Calculated properties

Compound  Space group  Theory  Result
As₂O₆Pt  P3̄1m  r2SCAN meta-GGA  spin-spiral energy gain over the lowest collinear state 0.2 meV per magnetic atom
BaSnNbN3  Pna21  r2SCAN meta-GGA  V/N 19.6 Å³ per atom
Ni2SiO5  P-1  HSE06 hybrid DFT  V/N 9.6 Å³ per atom
Fe₄NiO₁₆W₃  C2  r²SCAN+U  formation energy from the elements -1.88 eV/atom